Simulation summary

bixbyite In$_{2}$O$_{3}$, substitutional Be on the In site, charge 0, spin 1/2, on the In site with 6 O at a mean 2.19 Å, about C1 symmetry, nucleus: In with 6 O at 2.14 to 2.28 Å, 2.25 Å from the atom with the most spin by r²SCAN on HSE06 geometries (remark: a lower, rearranged state exists; the isotropic part lacks core polarization) -> isotropic part of the ¹¹⁵In hyperfine interaction -72.4 MHz, b(¹¹⁵In) (A∥ = a + 2b) -1.98 MHz